Simulation summary

crystal; system; theory; remark; result
amorphous oxide with a metal composition of In:Ga:Zn = 2:1:3; "In atom (with a share of the trapped electrons; neighbours O at 2.16, 2.26, 2.33, 2.40 and 2.42 Å; nearest metal Zn at 2.77 Å; 3.04 Å from the defect) at interstitial H (charge -1; as a hydroxyl; nearest metals Zn at 2.2 Å, In at 2.4 Å, In at 2.6 Å, Zn at 2.7 Å and Zn at 2.8 Å)"; LAK on r2SCAN geometries; "such values missed their lab check, which had only other elements; a learned potential made the glass; it may ionize in a larger cell; metals trap two of the electrons, and in HSE06 such forms are almost never as stable as charge +1"; "quadrupole coupling C_Q of ¹¹⁵In -273 MHz; field-gradient asymmetry η 0.30"
amorphous oxide with a metal composition of In:Ga:Zn = 3:1:1; "In atom (bonded to 5 O; 2.61 Å from the defect) at an O vacancy holding two H (charge +2; as one H on metal and a hydroxyl; the missing O was bonded to 3 In and 1 Zn; nearest metals In at 2.1 Å, In at 2.2 Å, Zn at 2.7 Å, In at 2.7 Å and Zn at 2.9 Å)"; DFT (r2SCAN); "such values missed their lab check, which had only other elements; a learned potential made the glass"; "quadrupole coupling C_Q of ¹¹⁵In -257 MHz; field-gradient asymmetry η 0.45"
amorphous indium zinc oxide with an atomic In:Zn ratio of 1:5; "In atom (bonded to 5 O; to 6 O without the defect; 2.49 Å from the defect) at an O vacancy (charge +2; the missing O was bonded to 2 In and 2 Zn; nearest metals In at 2.4 Å, In at 2.5 Å, Zn at 2.6 Å, Zn at 2.6 Å and Zn at 3.4 Å)"; LAK on r2SCAN geometries; "such values missed their lab check, which had only other elements; a learned potential made the glass"; quadrupole coupling C_Q of ¹¹⁵In -247 MHz
amorphous indium gallium oxide with an atomic In:Ga ratio of 1:2; "In atom (with a share of the trapped electrons; neighbours O at 2.14, 2.15, 2.18 and 2.32 Å; nearest metal Ga at 2.68 Å; 4.67 Å from the defect) at an O vacancy holding one H (charge -1; as H on metal; the missing O was bonded to 3 Ga; nearest metals Ga at 2.0 Å, Ga at 2.0 Å, Ga at 2.6 Å, In at 3.2 Å and Ga at 3.3 Å)"; LAK on r2SCAN geometries; "such values missed their lab check, which had only other elements; a learned potential made the glass; metals trap two of the electrons, and in HSE06 such forms are almost never as stable as charge +1"; "quadrupole coupling C_Q of ¹¹⁵In 396 MHz; field-gradient asymmetry η 0.51"
amorphous form of InGaZnO4; "In atom (bonded to 5 O; 3.25 Å from the defect) at an O vacancy holding one H (charge -1; as H on metal; the missing O was bonded to 1 Ga and 3 Zn; nearest metals Zn at 1.6 Å, Zn at 1.8 Å, Ga at 1.9 Å, Zn at 2.0 Å and In at 3.4 Å)"; HSE06 on r2SCAN geometries; "such values missed their lab check, which had only other elements; a learned potential made the glass; metals trap two of the electrons, and in HSE06 such forms are almost never as stable as charge +1"; quadrupole coupling C_Q of ¹¹⁵In -239 MHz
amorphous indium zinc oxide with an atomic In:Zn ratio of 2:1; "In atom (with a share of the trapped electrons; neighbours O at 2.16, 2.16, 2.29 and 2.34 Å; nearest metal In at 3.08 Å; 2.77 Å from the defect) at interstitial H (charge -1; as a hydroxyl; nearest metals Zn at 2.3 Å, In at 2.5 Å, In at 2.7 Å, In at 2.8 Å and In at 2.9 Å)"; LAK on r2SCAN geometries; "such values missed their lab check, which had only other elements; a learned potential made the glass; it may ionize in a larger cell; metals trap two of the electrons, and in HSE06 such forms are almost never as stable as charge +1; the sign means little, as η is near 1"; "quadrupole coupling C_Q of ¹¹⁵In 223 MHz; field-gradient asymmetry η 0.90"
amorphous oxide with a metal composition of In:Ga:Zn = 1:1:4; "In atom (bonded to 5 O; 3.93 Å from the defect) at an O vacancy with one H 4.2 Å away (charge -1; as H on metal; the missing O was bonded to 1 In and 3 Zn; the metals nearest to the vacant site are Ga at 1.5 Å, In at 1.8 Å, Zn at 2.5 Å, Zn at 2.6 Å and Zn at 3.3 Å)"; HSE06 on r2SCAN geometries; "such values missed their lab check, which had only other elements; a learned potential made the glass; metals trap two of the electrons, and in HSE06 such forms are almost never as stable as charge +1"; quadrupole coupling C_Q of ¹¹⁵In -188 MHz
amorphous oxide with a metal composition of In:Ga:Zn = 1:4:1; "In atom (with a share of the trapped electrons; neighbours O at 2.12, 2.20, 2.34 and 2.50 Å; nearest metal Ga at 2.67 Å; 1.83 Å from the defect) at an O vacancy holding one H (charge -1; as H on metal; the missing O was bonded to 1 In, 1 Ga and 1 Zn; nearest metals Ga at 1.5 Å, In at 1.8 Å, Zn at 2.3 Å, In at 3.4 Å and Ga at 3.6 Å)"; LAK on r2SCAN geometries; "such values missed their lab check, which had only other elements; a learned potential made the glass; metals trap two of the electrons, and in HSE06 such forms are almost never as stable as charge +1"; "quadrupole coupling C_Q of ¹¹⁵In -401 MHz; field-gradient asymmetry η 0.77"
amorphous form of In2O3; "In atom (with a share of the trapped electrons; neighbours O at 2.22, 2.23, 2.23 and 2.33 Å; nearest metal In at 3.33 Å; 3.0 Å from the defect) at interstitial H (charge -1; as a hydroxyl; nearest metals In at 2.5 Å, In at 2.6 Å, In at 2.8 Å, In at 2.9 Å and In at 3.0 Å)"; LAK on r2SCAN geometries; "such values missed their lab check, which had only other elements; a learned potential made the glass; it may ionize in a larger cell; metals trap two of the electrons, and in HSE06 such forms are almost never as stable as charge +1; includes a lasting rearrangement of the glass"; "quadrupole coupling C_Q of ¹¹⁵In 151 MHz; field-gradient asymmetry η 0.38"
amorphous In-Zn oxide (In:Zn = 1:2); "In atom (bonded to 5 O and 1 H; to 6 O without the defect; 2.04 Å from the defect) at an O vacancy holding one H (charge -1; as H on metal; the missing O was bonded to 3 In and 1 Zn; nearest metals In at 2.2 Å, In at 2.2 Å, Zn at 2.3 Å, In at 2.3 Å and In at 3.1 Å)"; DFT (r2SCAN); "such values missed their lab check, which had only other elements; a learned potential made the glass; it may ionize in a larger cell; metals trap two of the electrons, and in HSE06 such forms are almost never as stable as charge +1"; "quadrupole coupling C_Q of ¹¹⁵In -279 MHz; field-gradient asymmetry η 0.44"
amorphous indium gallium oxide with an atomic In:Ga ratio of 1:1; "In atom (with a share of the trapped electrons; neighbours O at 2.17, 2.18, 2.18 and 2.24 Å; nearest metal Ga at 3.09 Å; 1.96 Å from the defect) at an O vacancy (charge 0; the missing O was bonded to 3 In and 1 Ga; nearest metals Ga at 1.5 Å, In at 2.0 Å, In at 2.4 Å, In at 2.5 Å and Ga at 3.5 Å)"; LAK on r2SCAN geometries; "such values missed their lab check, which had only other elements; a learned potential made the glass"; "quadrupole coupling C_Q of ¹¹⁵In 318 MHz; field-gradient asymmetry η 0.11"
amorphous indium gallium oxide with an atomic In:Ga ratio of 2:1; "In atom (bonded to 5 O; to 6 O without the defect; 2.24 Å from the defect) at an O vacancy (charge +2; the missing O was bonded to 2 In and 1 Ga; nearest metals In at 2.2 Å, In at 2.2 Å, Ga at 2.9 Å, In at 3.1 Å and Ga at 3.2 Å)"; HSE06 on r2SCAN geometries; "such values missed their lab check, which had only other elements; a learned potential made the glass"; quadrupole coupling C_Q of ¹¹⁵In -205 MHz